Compound, Symmetry, Method, Result
Cu2Zn3, "Fdd2, orthorhombic", r2SCAN meta-GGA, average Bader volume of Cu 12.9 Å^3; average Bader volume of Zn 12.7 Å^3
BaTe5, "Cmmm, orthorhombic", r2SCAN+rVV10, average Bader volume of Ba 29.3 Å^3; average Bader volume of Te 34.2 Å^3